crystal, symmetry, system, method, remark, result
NaCl-type ZnO with Mg substituting 58.3% of the cations, -, "zero stress, one Mg₂₈Zn₂₀O₄₈ special quasirandom structure (SQS)", HSE06 on r²SCAN+rVV10 geometries, the same calculation in r2SCAN+rVV10 missed its lab check, "energy difference from the wurtzite phase, E − E_wurtzite 2.4 meV per formula unit"
polar Pca2₁ phase of Hf₀.₅Zr₀.₅O₂ with 6.25 cat.% Y and compensating vacancies on 1.56% of O sites, -, "biaxially strained (-3%) (001) film, single Hf₁₅Zr₁₅Y₂O₆₃ SQS, coherent polarization reversal through the tetragonal structure", DFT-LDA, the same calculation in r2SCAN+rVV10 missed its lab check; real films switch at far lower fields, "forward-switching intrinsic E_c, from the steepest gradient of the energy–polarization path 9.1 MV/cm; intrinsic coercive field from max. dE/dP along the path, backward switching 8.2 MV/cm"
SiBrCH3(a) → SiCH3(a) + Br(a) on the Si-terminated (10-12) face of NbSi2, -, -, r²SCAN+rVV10//rev-vdW-DF2, not checked against measurements, "reaction energy E_rxn, non-interacting separate adsorbates -0.97 eV"
monoclinic InGaZnO₄ (IGZO), No. 10, "indium on the gallium site (In_{Ga}), ordered-cation model, ground-state structure for each q", r2SCAN meta-GGA, not checked against measurements, "lowest principal value of the force dipole tensor at defect charge q = 0 (positive when it dilates the crystal) 8.5 eV; P_2 (q = 0), elastic dipole tensor eigenvalue with P_1 ≤ P_2 ≤ P_3 (positive for expansion) 10.0 eV; elastic dipole tensor, max. principal value (q = 0, > 0 for expansion) 10.3 eV"
amorphous In-Ga-Zn oxide (In:Ga:Zn = 3:1:2), -, "O atom (bonded to 2 In, 1 Ga and 1 Zn; 2.58 Å from the defect) at an O vacancy (charge 0; the missing O was bonded to 2 In, 1 Ga and 1 Zn; nearest metals In at 1.5 Å, In at 1.7 Å, Ga at 2.3 Å, Zn at 2.9 Å and Ga at 3.4 Å)", HSE06 on r²SCAN geometries, such values missed their lab check; a learned potential made the glass; includes a lasting rearrangement of the glass, oxygen-17 quadrupolar coupling C_Q -2.37 MHz
Zn + W system (two neutral atoms in free space), -, "pair energy minus the sum of the isolated-atom energies, lowest state found", scalar-relativistic Hartree-Fock, "not checked against measurements; lacks spin-orbit coupling, which matters here", interatomic potential energy U(r) at r = 1.6 Å 14.92 eV; interatomic potential energy U(r) at r = 1.8 Å 7.174 eV; interatomic potential energy U(r) at r = 2 Å 3.374 eV; interatomic potential energy U(r) at r = 2.2 Å 1.503 eV; interatomic potential energy U(r) at r = 2.4 Å 0.608 eV
a-InGaZnO (In:Ga:Zn = 1:1:2), -, "O atom (bonded to 1 Ga and 2 Zn; 2.93 Å from the defect) at an O vacancy holding one H (charge -1; as H on metal; the missing O was bonded to 2 Ga and 1 Zn; nearest metals In at 1.8 Å, Zn at 2.1 Å, Ga at 2.7 Å, In at 3.0 Å and Ga at 3.1 Å)", HSE06 on r²SCAN geometries, "such values missed their lab check; a learned potential made the glass; it may ionize in a larger cell; metals trap two of the electrons, and in HSE06 such forms are almost never as stable as charge +1; the sign means little, as η is near 1", oxygen-17 quadrupolar coupling C_Q -4.40 MHz
amorphous SiO2 with 4.1 OH per nm², -, "reaction O-[C4H12NSi]* + HfI4 → O-HfI3* + [C4H12NSi]I at a full inhibitor layer of bis(dimethylamino)dimethylsilane (bound by SiMe2(NMe2)2 + H* → SiC4H12N* + C2H7N; 2.1 per nm²), less one molecule per cell,, 1.45 nm² cell", HSE06-D3(BJ)//r²SCAN+rVV10, not checked against measurements; one patch of a glass that a learned potential made; the reference layer relaxed to a lower form; the slab has a lower form, "ΔE_TS (vs. separated reactants) 0.63 eV; activation barrier from the adsorbed state 1.75 eV; final-state energy with products adsorbed, relative to reactants at infinite separation -0.59 eV; overall reaction energy, separated reactants to separated products 0.21 eV"
amorphous Al₂O₃ with 7.2 OH/nm², -, "Mo(CO)6 adsorbed on a full inhibitor layer of iodoethane (bound by EtI + H* → C2H5* + HI; 4.5 per nm²), 1.11 nm² supercell", ωB97M-V//r²SCAN+rVV10, not checked against measurements; one patch of a glass that a learned potential made; the slab has a lower form, energy change on adsorption of the intact molecule (negative if bound) -0.68 eV
beta-Si3N4, P63/m, "Ge on Si's site next to interstitial O, charge -1, spin 1/2, about C1 symmetry", DD-PBE0 on HSE06 geometries, this charge is never the stable one, total spin population on the Ge atoms 0.00 electrons; total spin population on the N atoms 0.26 electrons; total spin population on the O atoms 0.75 electrons; total spin population on the Si atoms -0.01 electrons
w-AlN:Gd with Gd at 16.7% of cation sites, -, "(0001) layer, -2% biaxial strain, one quasi-random Al₄₀Gd₈N₄₈ structure, lowest polarization-inversion path found with no constraint on the path, 48 formula units", r²SCAN+rVV10, 4f levels left out, V‡ per cation site 22.87 Å3; c/a at the transition state 1.669; calculated VBM–CBM gap (at the transition state) 3.12 eV
wurtzite GaN with B on 16.7% of the cation sites, -, "(0001) film at -2% biaxial strain, one quasi-random Ga40B8N48 cell", DFT-LDA, not checked against measurements, "static dielectric constant in the c-plane, strain-clamped 9.36; static k value along c at fixed strain 11.68"
gas-phase dissociative electron attachment e⁻ + Al(SiMe3)Cl2 → Al(SiMe3)Cl + Cl⁻, -, -, PBE0-D3(BJ)//ωB97X-D3(BJ), not checked against measurements, reaction threshold energy from thermochemistry at 0 K 1.37 eV
gaseous InMe2(CH2Ph), -, name: (benzyl)dimethylindium, binary-encounter-Bethe (BEB) theory on Hartree-Fock orbitals with an ωB97M-V threshold, not checked against measurements, maximum total electron ionization cross section σ_max 25.4 Å²; electron energy at the peak of the ionisation cross section 74 eV
EI fragmentation InCl₃(OH₂) + e⁻ → [H₂O]⁺ + InCl₃ + 2e⁻ (gas phase), -, -, ωB97M-V//ωB97X-D3(BJ), not checked against measurements, reaction threshold energy from thermochemistry at 0 K 13.29 eV
ZnO (zinc oxide), -, "substitutional carbon impurity at the oxygen site (C_{O}), charge +1, spin 3/2, about C3v symmetry, nucleus: Zn with 4 O at 1.96 to 1.99 Å, 3.81 Å from the atom with the most spin, mean of 6 alike", HSE06 hybrid DFT, "this charge is never the stable one; the sign means little, as η is near 1", ⁶⁷Zn electric quadrupole coupling e²qQ/h 4.00 MHz; EFG asymmetry parameter η 0.99